First-principles data

HSE06 ΔSCF on r²SCAN+rVV10 geometries run on a-SiO₂ with CH₃ bonded to surface Si at 4.1 groups/nm², C atom (in a molecule with no bond to the surface; bonded to 3 H and O) of intact adsorbed Hf(MeCp)2Me(OMe), θ = 0.69 nm⁻² (remark: not checked against measurements; one small patch, and a learned potential made the glass) finished: core-level C 1s binding-energy shift (relative to C bonded to 3 H and O in gaseous Hf(MeCp)2Me(OMe)) = -1.26 eV